Mn2CoNi [P2/m] by WC (remark: not the ground state) → DOS near EF (about ±0.2 eV) 1.539 states/eV per atom, average Fermi velocity 2.039 10⁵ m/s, spin polarization around the Fermi energy 8.45 %, maximum spin magnetic moment on a single atom 1.976 Bohr magnetons
CCr₂HfN₂ [I4/mmm] by SevenNet-l3i5 (machine-learned potential) (remark: not the ground state) → formation energy from the elements -0.52 eV atom⁻¹
CdTe₃Zn₂ [P6₃mc] by PBE0@PBE → calculated bandgap 2.45 eV
Ba₂O₉Sn₃Sr [P3̄m1] by RPBE → average volume per atom 15.1 Å^3/atom
W [Im3̄m] by PBEsol → DOS near EF (about ±0.2 eV) 0.454 states/eV per atom, average Fermi velocity 8.375 10⁵ m/s, polycrystalline shear modulus in the Voigt-Reuss-Hill approximation 157.0 GPa, VRH-averaged elastic modulus E 407.4 GPa, elastic tensor component C11 567.9 GPa, elastic tensor component C12 218.9 GPa; vs measured: shear modulus 160 GPa (isotropic-solid value), Young's modulus 400 GPa (bulk), C11 502 GPa (single crystal, 298 K), C12 204.37 GPa (cubic, single crystal, 297 K)
SSe₂Zn₃ [Cmc2₁], biaxial ε∥ = -4.5%, (100) plane by r2SCAN → longest S–X distance (X = first-shell neighbor) 2.320 Å, out-of-plane strain ε⊥ for the (100) orientation 4.498 %
Co₅Nb₂NiTi₂ [P4/mmm], ε_[110] = +1.5%, uniaxial by PBE → cell length a 3.068 Å, lattice constant c 14.14 Å, crystallographic density Dx 7.922 g cm⁻³, mean nearest-neighbor separation 2.549 Å, min. Nb–1NN distance 2.529 Å, longest Nb–X distance (X = first-shell neighbor) 2.701 Å
Cu2MnGeS4 [Pmn21] by TASK → magnetic moment 0.62 Bohr magnetons per atom
ordered Na₀.₅Li₀.₅NiO₂ [C2/m], biaxial ε∥ = +1%, (001) plane by PBE → longest Li–X distance (X = first-shell neighbor) 2.263 Å, out-of-plane strain ε⊥ for the (001) orientation -0.936 %
FFeO₃Sr₂ [P4/nmm], biaxial ε∥ = +0.5%, (001) plane by HSE06 → magnetic moment 0.71 Bohr magnetons per atom
MgCd2Te3 [P3m1] by PBEsol → electron band mass 0.09 mₑ
NaFeO2 [C2/m], -1% uniaxial strain along [001] by PET-OMat-S (machine-learned potential) (remark: doubtful) → total energy per atom referenced to zero strain 0.625 meV per atom, uniaxial stress σ (positive in tension) -1.795 GPa
h-BN [P6₃/mmc], under 1.5 GPa by GFN1-xTB (tight binding) (remark: doubtful) → harmonic mean of the directional hole effective masses 1.183 mₑ
ordered Na₀.₅K₀.₅Ta₀.₅Nb₀.₅O₃ [R3] by MACE-MPA-0 (machine-learned potential) → softest optical mode frequency at q = 0 (negative if unstable) 118.8 cm-1
N₅Ta₄W [P6̄m2], ε_[0001] = +1%, uniaxial by LAK → DOS near EF (about ±0.2 eV) 0.231 states/eV per atom
Ge₂La [I4/mmm] by PBE → DOS near EF (about ±0.2 eV) 0.513 states/eV per atom, average Fermi velocity 6.110 10⁵ m/s
Ge₄Ni₃Pd [Pm], ε_[100] = -1.6%, uniaxial by revPBE → DOS near EF (about ±0.2 eV) 0.338 states/eV per atom, total energy per atom referenced to zero strain 1.586 meV per atom, uniaxial stress σ (positive in tension) -1.888 GPa
O₄RuTi [P4̄2₁m], ε_[001] = +1%, uniaxial by SevenNet-0 (machine-learned potential) → average volume per atom 10.9 Å^3/atom
AlYO3 [P3m1], +1% biaxial strain in the (0001) plane by HSE06@PBE → calculated lowest direct bandgap 4.702 eV
Ag₂Al₂CuIr [P4̄m2], under 4 GPa by LAK → DOS near EF (about ±0.2 eV) 0.300 states/eV per atom
BiFeO₈Ta₂ [Cm] by PBE+U (remark: doubtful) → electron band mass 2.14 mₑ
BrSSb [Pnma] by LDA → harmonic mean of the directional hole effective masses 0.766 mₑ
Cl₃La₂Mn₂N₃ [P6̄m2] by PBE → crystallographic density Dx 4.423 g cm⁻³, mean nearest-neighbor separation 2.303 Å, cell length a 3.913 Å, lattice constant c 15.17 Å, mean bond length between the La site and its 3 nearest neighbours 2.424 Å
O₁₂Ru₂Sr₆Zn [C2/m], +2.4% (001) biaxial strain, out-of-plane dimension fixed by PET-OMAD-S+D3(BJ) (machine-learned potential) → total energy per atom referenced to zero strain 13.17 meV per atom, average in-plane stress (tensile positive) 6.174 GPa
PdPtSe2 [C2/m] by PET-MAD-S 1.6 (machine-learned potential) (remark: doubtful: it includes the strain energy of another functional's geometry) → formation energy from the elements -0.27 eV atom⁻¹
B₃Mn₄O₁₀Sc [Cm] by r2SCAN → maximum spin magnetic moment on a single atom 4.570 Bohr magnetons
AsCd₂Cl [P3m1] by r²SCAN+D3(BJ) (remark: doubtful: it includes the strain energy of another functional's geometry) → formation energy from the elements -0.48 eV atom⁻¹
Sn5Se2Te3 [R-3m], -2.4% uniaxial strain along [0001] by LDA → average volume per atom 28.7 Å^3/atom
AlSc3O6 [R3], -3% uniaxial strain along [0001] by PBE (remark: doubtful) → electron band mass 2.87 mₑ
IrNa₄O₄ [I4/m], ε_[110] = -3.6%, uniaxial by PBE → average volume per atom 13.6 Å^3/atom
C₄Pt₄SrY [F222] by PBEsol → average volume per atom 14.0 Å^3/atom
BiO₄Se₂Y₃ [Amm2], biaxial ε∥ = -0.5%, (010) plane by r2SCAN → cell length a 5.397 Å, b 5.443 Å, lattice constant c 12.04 Å, crystallographic density Dx 6.547 g cm⁻³, mean nearest-neighbor separation 2.429 Å, min. Y–1NN distance 2.223 Å